Li₃ErBi₂ (P-3m1) was studied in PET-OMat-S (machine-learned potential), where its bulk modulus equals 38 GPa.

Within SevenNet-0 (machine-learned potential), LuInO2F2 (Pc) is found to have a bulk modulus of 120 GPa.

NbRu3B (Pm-3m) was studied in SevenNet-l3i5 (machine-learned potential), where its bulk modulus equals 281 GPa.

Within DFT (PBEsol), HfZr₂TaN₄ (P3m1) is found to have a bulk modulus of 289 GPa.